{"formula": "one tantalum atom on an unsupported 1H-phase WS2 monolayer with one sulfur vacancy on the upper side", "xc": "rev-vdW-DF2 on r2SCAN+rVV10 geometries", "remark": "not checked against measurements; from below, a trap on the path costs more to leave", "energy barrier for penetration through the sheet from above, measured from the landing site [eV]": 3.92, "energy barrier for penetration through the sheet from below, measured from the landing site [eV]": 0.51}
{"formula": "clean Ru(0001)", "case": "Cl atom (bonded to 3 Ru of the surface; one of 3 alike) of reacted Si2Cl6 (split into ClSi (on Ru), 3 × Cl (on Ru) and Cl2Si (on Ru)), adsorbate coverage of 0.99 per nm²", "xc": "r2SCAN ΔSCF on r2SCAN+rVV10 geometries", "remark": "not checked against measurements; other products may be lower", "BE(Cl 2p3/2) + Φ(adsorbate-free surface) − BE(Cl 2p3/2, Cl bonded to Si in Si2Cl6 gas) [eV]": -2.53, "initial-state contribution to the Cl 2p3/2 core-level shift relative to Cl bonded to Si in gas-phase Si2Cl6, with the work function of the adsorbate-free surface added [eV]": 0.71, "final-state relaxation contribution to the Cl 2p3/2 chemical shift from chlorine bonded to silicon in the free Si2Cl6 molecule, vacuum-referenced by adding the adsorbate-free surface's work function [eV]": -3.24}
{"formula": "the gas-phase reaction Te(OEt)2 → TeH(OEt) + MeCHO", "xc": "ωB97M-V//PBE0-D3(BJ)", "remark": "not checked against measurements", "reaction enthalpy change, ΔH_rxn (298 K) [kJ mol⁻¹]": 46.9, "Gibbs free energy of reaction at 298 K and 1 bar [kJ mol⁻¹]": -10, "Gibbs free energy of reaction at 500 K and 1 bar [kJ mol⁻¹]": -51, "Gibbs free energy of reaction at 700 K and 1 bar [kJ mol⁻¹]": -91}
{"formula": "rutile titanium dioxide", "case": "Mo substituting for Ti (Mo_Ti)", "xc": "HSE06", "dNN(Mo–O) at q = -1 [Å]": 2.05, "magnitude of the Mo displacement from its lattice site for defect charge -1 [Å]": 0.00}